DFT results

[RPBE] B1 ZrN: length of lattice vector a = 4.619 Å [observed: a = 4.619 Å (cubic)]
[r²SCAN+rVV10] 16-formula-unit anatase TiO2 cell containing 1 substitutional Ca_Ti and 2 interstitial H_i, lowest arrangement found, stress-free, space group C2, the ideal anatase cell's axes a ≤ b (remark: this method missed its lab check): soft-mode frequency along the a axis = 263 cm⁻¹, wavenumber of the soft transverse optical phonon polarised along b = 263 cm⁻¹, soft TO mode frequency for E ∥ c = 57 cm⁻¹, Δε_soft/ε_ion along a = 0.17, proportion of the ionic dielectric response along b arising from the soft phonon = 0.17, relative contribution of the soft mode to the lattice dielectric constant along c = 0.11
[binary-encounter-Bethe (BEB) theory on Hartree-Fock orbitals with an ωB97M-V threshold] gaseous TeMe, name: methyltellurium (remark: not checked against measurements): total electron-impact ionization cross section Q_ion(10 eV) = 0.574 Å², total electron-impact ionization cross section Q_ion(12 eV) = 1.48 Å², total electron-impact ionization cross section Q_ion(15 eV) = 2.85 Å², total electron-impact ionization cross section Q_ion(20 eV) = 4.78 Å², total electron-impact ionization cross section Q_ion(30 eV) = 7.13 Å², total electron-impact ionization cross section Q_ion(50 eV) = 8.47 Å²
[r²SCAN on r²SCAN+rVV10 geometries] non-crystalline Al2O3 carrying 7.2 OH per nm² of surface, surface Al atom (bonded to 3 O, and to C of the adsorbate; 0.8 Å below the adsorbate-free surface's top heavy atom) beside intact adsorbed CF2, coverage 0.90 per nm² (remark: one small patch, and a learned potential made the glass; the surface is metastable, as it has a lower form; at best metastable, as a reacted form is lower; a bond of the surface opens): ground-state QTAIM charge of Al = 2.43 e, Bader atomic charge q(Al) in the core-hole final state, hole charge counted = 2.78 e
[rev-vdW-DF2 with HSE06 band edges] ordered Sc0.125Al0.875N in Cm, indium incorporated on the scandium sublattice, an ordered alloy, with the pure elements as reservoirs (remark: not checked against measurements): formation energy for EF in the middle of the band gap = 3.65 eV, most stable charge state with the Fermi level at midgap = 0.00 e
[rev-vdW-DF2] Ni(CH3C(O)CC(CH3)O) surface species on NiAl(110) whose outermost layer consists of Al and Ni atoms: minimum Ni(ads)-Ni(surf) bond distance = 2.30 Å, shortest Ni-Al distance (adsorbate Ni, surface Al) = 2.33 Å, shortest O-Al distance (adsorbate O, surface Al) = 1.86 Å, shortest C-Ni distance (adsorbate C, surface Ni) = 2.03 Å, max. C-C bond length (adsorbate) = 1.50 Å, longest intra-adsorbate C-O bond length = 1.34 Å
[ωB97M-V//ωB97X-D3(BJ)] gaseous Cu(NH2)(acac)⁺, cation of: (acetylacetonato)(amido)copper (remark: a ground state's spin is unsure; spin-contaminated): ground state multiplicity M = 1
[RPBE//rev-vdW-DF2] BHOCH(CH2N(CH3)2)(CH3)/Cu(111) (remark: the same calculation in rev-vdW-DF2 missed its lab check): formation energy w.r.t. BH3(g), H2O(g), CH4(g), NH3(g) and H2(g) = 5.06 eV
[ωB97X-D3(BJ)] gaseous GaMe2(dmp), name: (3-dimethylaminopropyl)dimethylgallium: maximum bond angle θ(C-Ga-N) = 104 °
[HSE06 on r²SCAN geometries] amorphous In-Zn oxide (In:Zn = 1:2), Zn atom (bonded to 4 O at 1.91 to 2.08 Å) (the higher in coupling of 2 such), defect-free, quenched sample 2 (remark: such values missed their lab check; a learned potential made the glass): C_Q(⁶⁷Zn) = 22.9 MHz
[scalar-relativistic r²SCAN] an isolated pair of neutral Re and Bi atoms, lowest electronic state found, relative to the separate atoms (remark: not checked against measurements): interaction energy ΔE_int at 1 Å = 367.8 eV, interaction energy ΔE_int at 1.1 Å = 236.9 eV
[r²SCAN+rVV10] one Li atom on substrate-free monolayer 1H-MoSe2 with a Mo-centred vacancy complex that includes all six Se neighbours, three from each face (remark: not checked against measurements; the top is a crossing of two electronic states; the empty opening is metastable; assumes that the spin changes freely; leaving the opening costs more): through-plane migration barrier across the sheet from the deepest site = 0.07 eV
[r²SCAN+rVV10] C2H6/β-Si3N4(0001) with 6.0 NH2 and 6.0 NH per nm², coverage 0.67 per nm², intact: deformation energy of the surface = 0.00 eV, adsorbate deformation energy = 0.00 eV, interaction term of the adsorption energy, with adsorbate and surface in their deformed geometries = -0.23 eV, ΔEc,nl on adsorption (nonlocal dispersion term) = -0.15 eV
[HSE06 on r²SCAN geometries] amorphous In2O3 (a-In2O3), In atom (bonded to 5 O; to 6 O without the defect; 3.43 Å from the defect) at an O vacancy holding two H (charge 0; as two H on metals; the missing O was bonded to 4 In; nearest metals In at 1.8 Å, In at 2.4 Å, In at 2.5 Å, In at 3.1 Å and In at 3.7 Å) (remark: such values missed their lab check, which had only other elements; a learned potential made the glass): ¹¹⁵In C_Q = 188 MHz
[DFT-r2SCAN] amorphous gallium-zinc oxide (1:2 Ga:Zn), Zn atom (bonded to 4 O and 1 H; to 4 O without the defect; 2.23 Å from the defect) at interstitial H (charge -1; as H on metal; nearest metals Ga at 1.5 Å, Zn at 2.2 Å, Zn at 2.3 Å, Zn at 2.9 Å and Zn at 3.4 Å) (remark: not checked against measurements; a learned potential made the glass; usually not the lowest form at this charge; without the cell's charged background, about 0.2 eV higher per unit of positive charge; with the core hole its sign may differ): initial-state Zn 1s core-level binding energy shift relative to the Zn average in the defect-free film = -0.37 eV, initial-state contribution to the Zn 1s binding energy shift, referenced to the same atom with no defect present = -0.07 eV
[LAK] O vacancy (V_O) in an MIM stack of amorphous HfO2 with TiN(111) electrodes, 5.2 more O atoms/nm², 9.4 Å from the electrode's outer plane at interface 1, in the amorphous HfO2, at a site bonded to 4 Hf, 8.6×10¹³ per cm² (remark: one site in one model; includes a wider rearrangement of the stack; not checked against measurements): formation energy at the Fermi energy of the electrode, using the O2 molecule as the chemical potential reference = 4.12 eV, energy to transfer this site's O into an inner interstitial site of the electrode (negative if energetically favourable) = 5.50 eV, scavenging energy for moving this site's O into an existing N vacancy in the electrode (negative = favourable) = -0.67 eV, O transfer energy from this site to the nearer interface (negative = favourable) = -1.81 eV
[r²SCAN+rVV10] Ge(100)-(2×1) with 0.5 ML OH and 0.5 ML H (one of each on every dimer, OH all on one side of the row), band of the symmetric C-H stretch of CH2 bonded to C and N (2 modes per cell) at the reacting site after the step O-H* + Hf(NEtMe)4 → O-Hf(NEtMe)3* + HNEtMe, 1.3 nm² cell (remark: not checked against measurements; this method's intensities are noisy on Si and Ge, and weak ones by twofold or more; the product may have lower forms): infrared band strength per cell for out-of-plane polarisation = 10 km/mol
[r²SCAN+rVV10] free-standing (101) slab of tetragonal (P42/nmc) HfO2 with 5 cation layers, indexed on a 3.6 × 3.6 × 5.2 Å cell, with 2 × (O replaced by NH) on each face per 45 Å² cell (remark: not checked against measurements; it may have no barrier to the lower form; sensitive to the arrangement of H; only metastable; the k-mesh can miss a band edge): electron affinity measured from the bulk EC to the mean of the two surface vacuum levels = 1.52 eV
[ωB97X-D3(BJ)] pre-reactive complex for gas-phase ligand exchange between Al(CH3)2Cl and AlH3 to form AlH(CH3)Cl and AlH2(CH3), singlet: Al–C distance (bond broken in the reaction) = 1.94 Å, bond order (Mayer) of the Al–C bond broken on going from reactants to products = 1.12, Al–H distance (bond broken in the reaction) = 1.70 Å, bond order (Mayer) of the Al–H bond broken on going from reactants to products = 0.49, d(Al–H) for the bond formed by the reaction = 1.74 Å, Mayer bond order of the Al–H bond formed in the reaction = 0.44
[DFT-PBEsol] Si(100)-(2×1):H with one H bonded to each Si of every dimer, band of the bend of CH bonded to two C and Ru (mixed with the C-C stretch of CH bonded to two C and Ru; skeletal bend at CH bonded to two C and Ru; the highest in wavenumber of 6 such; 2 modes per cell) at the reacting site after the step Si-H* + RuCp2 → Si-Ru(C5H5)* + CpH, 1.2 nm² cell (remark: not checked against measurements; the product may have lower forms): infrared band strength per cell for out-of-plane polarisation = 0.3 km/mol
[r²SCAN+rVV10] Si36O75H6 model of amorphous SiO2 with a 1:6 OH-to-Si ratio, one HF molecule, at one cell's bottleneck, in a ring of 13 Si and 13 O atoms, centred 2.08 Å from the nearest atom of the undisturbed glass, closest contact H to O 1.59 Å, at the transition state (remark: the glass is a bond-switching model): net AIM charge on the molecule = -0.04 e, internuclear distance of the molecule's bond = 0.961 Å, maximum displacement d_max of any glass atom = 0.92 Å, glass-network distortion energy ΔE_dist = 0.27 eV
[PBEsol on r²SCAN+rVV10 geometries] free-standing (011) slab of polar orthorhombic (Pca21) Hf0.5Zr0.5O2 with 8 cation layers, polar axis c, Hf and Zr in alternate planes, with 2 H2O taken up on each face per 37 Å² cell (remark: not checked against measurements; includes the effect of the field from its faces' net charge; it may have no barrier to the lower form; only metastable): surface excess energy per unit area relative to the parent crystal and gaseous H2O at 0 K, averaged over both sides = 0.301 J m⁻², relative energy ΔE taking the bulk m-phase (P21/c) and isolated H2O at 0 K as zero = 143.3 meV per cation
[rev-vdW-DF2 on r²SCAN+rVV10 geometries] hydrogenated amorphous silicon carbonitride (SiCN:H) with 39% H (modelled as Si36N22C28H54), one CO molecule, at one cell's lowest site, centred 2.96 Å from the nearest atom of the undisturbed glass, closest contact C to H 2.66 Å (remark: not checked against measurements; the glass is a bond-switching model; for the intact gas, which may also react with the glass): incorporation energy E_inc (free-gas reference, negative means bound) = -0.38 eV
[HSE06 (partly with r²SCAN force constants) + T-matrix and Boltzmann transport] 3C-SiC, hydrogen incorporated on the carbon sublattice, charge +1, H relaxed off the site, like an interstitial beside a vacancy, no free-carrier scattering, 1e20 defects/cm³ (remark: the same calculation in r2SCAN missed its lab check on dopants that give free carriers; the defect's scattering is probably a little low; from a small supercell, whose images affect the defect strongly): mean defect-induced phonon scattering rate at 2 THz = 1.7 ns⁻¹, mean defect-induced phonon scattering rate at 3 THz = 16 ns⁻¹, mean defect-induced phonon scattering rate at 4 THz = 140 ns⁻¹, mean defect-induced phonon scattering rate at 6 THz = 150 ns⁻¹, mean defect-induced phonon scattering rate at 8 THz = 140 ns⁻¹, mean defect-induced phonon scattering rate at 12 THz = 100 ns⁻¹